[TASK on r2SCAN geometries] antimony-doped rutile GeO₂ (P42/mnm), 4.17% Ge-site substitution, 1.5×10²¹ cm⁻³, periodically doped with neutral impurities, r2SCAN cell parameters from before doping, excluding SOC (remark: the same calculation in HSE06 missed its lab check; the Fermi level is uncertain): Fermi level above the valence band edge = 4.471 eV, rise of the absorption edge = 1.328 eV
[TASK on r2SCAN geometries] InAs (F-43m) with Zr replacing 3.12% of the In atoms (5.6×10²⁰ cm⁻³), periodic array of neutral dopants, at the undoped r2SCAN+rVV10 lattice, site symmetry 222, no spin-orbit coupling (remark: the same calculation in HSE06 missed its lab check; another form is close in energy, and other methods may prefer it; the band is ill-defined at some k-points; dopant states pin the Fermi level, so the carrier count is an estimate): Fermi level above the valence band edge = 1.295 eV, rise of the absorption edge = 0.655 eV
[TASK on r2SCAN geometries] chlorine-doped rutile GeO₂ (P42/mnm), 2.08% O-site substitution, 1.5×10²¹ cm⁻³, periodically doped with neutral impurities, r2SCAN cell parameters from before doping, excluding SOC (remark: the same calculation in HSE06 missed its lab check): Fermi level above the valence band edge = 4.528 eV, rise of the absorption edge = 1.385 eV, optical effective mass of the electrons = 0.503 m_e, unscreened plasma energy = 2.02 eV
[r²SCAN] I-doped In₂O₃ (Ia-3, 9.5×10²⁰ cm⁻³, 2.08% of O sites substituted), periodically doped with neutral impurities, r2SCAN cell parameters from before doping, excluding SOC (remark: the same calculation in HSE06 missed its lab check): Fermi level above the valence band edge = 2.901 eV, rise of the absorption edge = 1.268 eV, optical effective mass of the electrons = 0.393 m_e, unscreened plasma energy = 1.83 eV
[TASK on r2SCAN geometries] AlP (F-43m) at 6.25% Sn occupancy of the Al site (1.5×10²¹ Sn atoms per cm³), periodically doped with neutral impurities, r2SCAN cell parameters from before doping, excluding SOC (remark: the same calculation in HSE06 missed its lab check; the Fermi level is uncertain): Fermi level above the valence band edge = 2.870 eV
[LAK on r2SCAN geometries] arsenic-doped Si₃Ge (P-4m2) containing 3.8×10²⁰ cm⁻³ of substitutional As_Si (1.04% of that sublattice), ordered alloy, periodic neutral dopants, site beside 2 Si and 2 Ge, undoped r2SCAN lattice, site symmetry mm2, no SOC (remark: the same calculation in HSE06 missed its lab check; another form is close in energy, and other methods may prefer it; the sampled k-points may miss some valleys): Fermi level above the valence band edge = 1.177 eV, optical effective mass of the electrons = 0.452 m_e, unscreened plasma energy = 1.07 eV